Computed values

HZO [P-1, #2], interstitial Ta (Ta_{i}), chemically ordered alloy by r²SCAN with HSE06 band edges (remark: a lower state may be missing; spin-orbit coupling matters here, and is left out; less sure for a partly filled d or f shell; an unsure finite-size correction; the host's gap may be too narrow) → (5+/4+) transition level above the valence band 2.12 eV, (5+/4+) transition level below the conduction band 3.26 eV, (4+/3+) transition level above the valence band 2.95 eV, (4+/3+) transition level below the conduction band 2.43 eV